Computed values

compound & functional & remark & shortest Ta–N bond length between adsorbate and surface [Å] & shortest Ta(adsorbate)–Ta(surface) bond length [Å] & shortest F–Ta bond length between adsorbate and surface [Å] & max. Ta-F bond length (adsorbate) [Å] \\
\hline
TaF5 adsorbed on N-terminated ε-TaN(10-11) & rev-vdW-DF2 & some starts fell apart, so it may be short-lived & 2.19 & 2.89 & 2.05 & 2.20 \\